Calculated properties

We ran r²SCANh on cesium lithium sulfide (CsLiS) [P213] and found that its volume per atom is 27.0 Å3/atom.